1. UPtAu4 (F-43m, No. 216): DFT (PBEsol) magnetic moment 0.4 μB per atom
2. Zr2CrN3 (Immm, No. 71): r²SCAN+rVV10 magnetic moment 0.4 μB per atom